{"compound": "wurtzite GaN", "space_group": "P63mc", "system": "Mg on Ga's site next to Mg on Ga's site, charge -1, spin 1/2, about Cs symmetry, nucleus: Ga with 4 N at 1.91 to 1.96 Å, 3.7 Å from the atom with the most spin, mean of 2 alike", "method": "r2SCAN on HSE06 geometries", "quadrupole coupling eQVzz/h of ⁶⁹Ga [MHz]": -11.4, "net spin on the atom (in its Voronoi cell) [electrons]": -0.001}